Simulation summary

Cs2SnI6 (Fm-3m), +2% uniaxial strain along [001], other dimensions held by PBE+D3(BJ) => strain-induced change in total energy 0.736 meV/atom, uniaxial tensile stress (negative in compression) 0.277 GPa
SrTaNb2O6 (Amm2), -2% biaxial strain in the (100) plane by DFT (r2SCAN) (remark: doubtful) => strain-induced change in total energy 15.17 meV/atom
LiSbTi2S6 (R3), +1.5% uniaxial strain along [0001] by DFT (PBE) => strain-induced change in total energy 0.708 meV/atom, uniaxial tensile stress (negative in compression) 0.746 GPa
NbSiC2 (R3m), +2.25% shear strain between [1-100] and [11-20] by PET-OMAD-S (machine-learned potential) => strain-induced change in total energy 1.938 meV/atom, shear stress τ 2.421 GPa
SnNiAg₂ (Pm, no. 6), +2.25% (001) biaxial strain by PET-OMat-S (machine-learned potential) => strain-induced change in total energy 5.519 meV/atom, average in-plane stress (tensile positive) 2.216 GPa
rock-salt NaF (Fm-3m), +2% biaxial strain in the (001) plane, other dimensions held by MACE-MPA-0 (machine-learned potential) => strain-induced change in total energy 3.099 meV/atom, average in-plane stress (tensile positive) 1.788 GPa
PtNi3Ge2Si2 (Pm), +1.5% biaxial strain in the (001) plane, other dimensions held by SevenNet-l3i5 (machine-learned potential) => strain-induced change in total energy 6.035 meV/atom, average in-plane stress (tensile positive) 4.547 GPa
ordered Sc₀.₇₅In₀.₂₅N (Cmmm, no. 65), +2.4% (001) biaxial strain by PET-OMat-S (machine-learned potential) => strain-induced change in total energy 16.63 meV/atom, average in-plane stress (tensile positive) 9.149 GPa
ordered ZrW₀.₅Mo₀.₅S₄ (P3m1, no. 156), ε = +1.5% along [11̄00], all other strain components zero by GFN1-xTB (tight binding) (remark: doubtful: it relaxed to a cell whose proportions differ from the given one's by over 8%) => strain-induced change in total energy 1.821 meV/atom, uniaxial tensile stress (negative in compression) 1.976 GPa
hexagonal cadmium selenide, [0001] axis strained uniaxially by +1.5% by optB88-vdW => strain-induced change in total energy 1.177 meV/atom, uniaxial tensile stress (negative in compression) 0.843 GPa
beta-germanium(IV) nitride, [11̄00] axis strained uniaxially by -1.5% by DFT (PBEsol) => strain-induced change in total energy 1.855 meV/atom, uniaxial tensile stress (negative in compression) -3.065 GPa
AlB2-type niobium diboride (P6/mmm, no. 191), [0001] axis strained uniaxially by +1% by SevenNet-l3i5 (machine-learned potential) => strain-induced change in total energy 0.844 meV/atom, uniaxial tensile stress (negative in compression) 2.858 GPa
wurtzite beryllia (P6₃mc, no. 186), +0.8% (101̄0) biaxial strain by MACE-MPA-0 (machine-learned potential) => strain-induced change in total energy 1.137 meV/atom, average in-plane stress (tensile positive) 3.183 GPa
ordered Sn₀.₅Ge₀.₅Se₀.₂₅Te₀.₇₅ (Cm, no. 8), [001] axis strained uniaxially by +1.6% by PET-OMat-S (machine-learned potential) => strain-induced change in total energy 0.598 meV/atom, uniaxial tensile stress (negative in compression) 0.396 GPa
InSbSeTe₂ (R3m, no. 160), [11̄00] axis strained uniaxially by -1.5% by PET-OMat-S+D3(BJ) (machine-learned potential) => strain-induced change in total energy 0.872 meV/atom, uniaxial tensile stress (negative in compression) -0.606 GPa
Be2YN2Cl (P-6m2), +1.6% biaxial strain in the (0001) plane by DFT (PBE) => strain-induced change in total energy 5.637 meV/atom, average in-plane stress (tensile positive) 4.986 GPa
ordered Y₃Sc₀.₅Ga₀.₅N₄ (P2/m, no. 10), -1.2% (001) biaxial strain by DFT (PBEsol) => strain-induced change in total energy 4.810 meV/atom, average in-plane stress (tensile positive) -4.832 GPa
Bi₂ZnTe₄, two-dimensional (2D) nanosheet, biaxially strained in plane by +1.2% by PET-OMat-S (machine-learned potential) => strain-induced change in total energy 2.068 meV/atom, mean normal membrane stress (tension positive) 1.144 N/m
ferroelectric orthorhombic hafnium dioxide, [100] axis strained uniaxially by +0.5% by MACE-MPA-0 (machine-learned potential) => strain-induced change in total energy 0.266 meV/atom, uniaxial tensile stress (negative in compression) 1.508 GPa
Cu₇InO₄ (P2/m, no. 10), [001] axis strained uniaxially by +1.5% by SevenNet-0+D3(BJ) (machine-learned potential) (remark: doubtful: it relaxed to a cell whose proportions differ from the given one's by over 8%) => strain-induced change in total energy 0.569 meV/atom, uniaxial tensile stress (negative in compression) 0.931 GPa
FeAl₃Co₄ (P4/mmm, no. 123), +3% (100) biaxial strain by MACE-MPA-0 (machine-learned potential) => strain-induced change in total energy 18.57 meV/atom, average in-plane stress (tensile positive) 8.285 GPa
Ti2N2ClBr (Pmm2), +0.75% biaxial strain in the (001) plane by DFT (LDA) => strain-induced change in total energy 1.623 meV/atom, average in-plane stress (tensile positive) 1.975 GPa
theta-Al2O3 (C2/m), +2.4% uniaxial strain along [001] by DFT (PBEsol) => strain-induced change in total energy 4.360 meV/atom, uniaxial tensile stress (negative in compression) 6.245 GPa
NiTiGe (Pnma, no. 62), +1.2% (010) biaxial strain by DFT (PBEsol) => strain-induced change in total energy 2.628 meV/atom, average in-plane stress (tensile positive) 2.989 GPa
ordered In₀.₅Ga₀.₅Sb (P3m1, no. 156), [112̄0]–[11̄00] shear strain: +1.5% by hybrid DFT (HSE06) (remark: doubtful: it includes the strain energy of another functional's geometry) => strain-induced change in total energy 0.578 meV/atom
ordered Ge₁.₅Si₁.₅N₄ (P6̄, no. 174), -0.8% (0001) biaxial strain by PET-OMat-S (machine-learned potential) => strain-induced change in total energy 2.164 meV/atom, average in-plane stress (tensile positive) -3.692 GPa
WTaCN (Cm, no. 8), [010] axis strained uniaxially by +4.5% by DFT (PBE) (remark: doubtful: it includes the strain energy of another functional's geometry) => strain-induced change in total energy 22.87 meV/atom
MnTe (manganese(II) telluride) (Fm3̄m, no. 225), +1% (111) biaxial strain by DFT (PBE) (remark: not the ground state; doubtful: it includes the strain energy of another functional's geometry) => strain-induced change in total energy -4.390 meV/atom
ordered In₀.₅Al₁.₅O₃ (R32, no. 155), +2% (0001) biaxial strain, out-of-plane dimension fixed by PET-OMAD-S+D3(BJ) (machine-learned potential) => strain-induced change in total energy 12.93 meV/atom, average in-plane stress (tensile positive) 10.50 GPa
Mo₂FeB₂ (molybdenum iron boride) (P4/mbm, no. 127), [100] axis strained uniaxially by +1% by SevenNet-0 (machine-learned potential) => strain-induced change in total energy 0.584 meV/atom, uniaxial tensile stress (negative in compression) 1.771 GPa
ordered Sn₁.₅Ge₀.₅SiN₄ (Pm, no. 6), -0.75% (001) biaxial strain by DFT (PBE) => strain-induced change in total energy 1.144 meV/atom, average in-plane stress (tensile positive) -1.602 GPa
AlGa₂N₃ (Cm, no. 8), [100] axis strained uniaxially by +3% by PET-MAD-S 1.6 (machine-learned potential) => strain-induced change in total energy 9.150 meV/atom, uniaxial tensile stress (negative in compression) 8.645 GPa